* Cd2SrK2O4 (C2/m), (010) surface plane, 7.4 Å film: r2SCAN E_vac − E_CBM 2.12 eV
* ordered HfS0.5Se1.5, sheet: TASK E_vac − E_CBM 4.50 eV